Computed values

Task: estimate the r2SCAN result for a (100)-oriented surface of lautite (CuAsS) (5.6-Å-thick slab) (remark: doubtful: it includes the strain energy of another functional's geometry).
Answer: surface energy per unit area 0.47 J/m^2

Q: What does r2SCAN give for the (001) surface of PdSeS (P21/c) (5.6 Å film) (remark: doubtful: it includes the strain energy of another functional's geometry)?
A: The surface energy per unit area is 0.68 J/m^2.

Task: estimate the PBEsol result for a (10-10)-oriented In6As3SbP2 surface (P31m) (12.9-Å-thick slab).
Answer: surface energy per unit area 0.53 J/m^2

Q: What does PBE give for the (11-20) surface of h-MgO (P63/mmc) (7.0 Å film) (remark: doubtful: it includes the strain energy of another functional's geometry)?
A: The surface energy per unit area is 1.12 J/m^2.
Experimentally, MgO (Fm-3m) has a surface energy of 1.2 J/m² (298 K).

Q: What does PBE give for the (100) surface of HfTiO4 (C2/m) (12.2 Å film)?
A: The surface energy per unit area is 1.43 J/m^2.

Task: estimate the SCAN result for the (010) surface of Na2Zn2S3 (P21/c) (3.5 Å film) (remark: doubtful: it includes the strain energy of another functional's geometry).
Answer: surface energy per unit area 0.40 J/m^2

Task: estimate the MACE-MPA-0 (machine-learned potential) result for a (11-20)-oriented In2PSb surface (R-3m) (7.9-Å-thick slab).
Answer: surface energy per unit area 0.31 J/m^2

Q: What does PBEsol give for a (010)-oriented Al3As2Sb surface (Imm2) (18.6-Å-thick slab)?
A: The surface energy per unit area is 0.81 J/m^2.